Task: estimate the DFT-r2SCAN result for monoclinic Al2AsIn2N2P (space group Cm).
Answer: mean nearest-neighbour (NN) separation for indium 2.248 Å and mean nearest-neighbour (NN) separation for aluminum 1.936 Å

Q: What does DFT-r2SCAN give for triclinic AlAs4Ga4InN2 (space group P1)?
A: The mean nearest-neighbour (NN) separation for indium is 2.175 Å.

Task: estimate the DFT-r2SCAN result for monoclinic GaInSTe2 (space group Cc).
Answer: mean nearest-neighbour (NN) separation for indium 2.426 Å

Task: estimate the DFT-r2SCAN result for In5GaN2P2As2 (space group P1).
Answer: mean nearest-neighbour (NN) separation for indium 2.211 Å